DFT results

a La2Pd6Si(011) slab [Immm] was studied in RPBE, where its RPBE molecular adsorption energy of CO2 equals -0.50 eV.
Within RPBE, a Na2PdPtIn(0001) slab [P3m1] is found to have a RPBE molecular adsorption energy of CO2 of -0.95 eV.
Within RPBE, the (11-2) surface of BaCaPd3PtTl2In2 [Pm] is found to have a RPBE molecular adsorption energy of CO2 of -0.51 eV.
Within RPBE, a ZnFeCr4O8(110) slab [F-43m] is found to have a RPBE molecular adsorption energy of CO2 of -0.18 eV.
a MgNi8Zn10Ga2Ge3(110) slab [Cm] was studied in RPBE, where its RPBE molecular adsorption energy of CO2 equals -0.15 eV.
Within RPBE, a Na2Pd2In(0001) slab [P-3m1] is found to have a RPBE molecular adsorption energy of CO2 of -0.77 eV.
a Li2Pd2In(0001) slab [R-3m] was studied in RPBE, where its RPBE molecular adsorption energy of CO2 equals -0.88 eV.
Within RPBE, a L12 ErPt3(111) slab is found to have a RPBE molecular adsorption energy of CO2 of -0.51 eV.
Within RPBE, a La2Pd6Cu(111) slab [Fm-3m] is found to have a RPBE molecular adsorption energy of CO2 of -0.37 eV.
Within RPBE, an YPd4Cu6Au2(100) slab [Cm] is found to have a RPBE molecular adsorption energy of CO2 of -0.70 eV.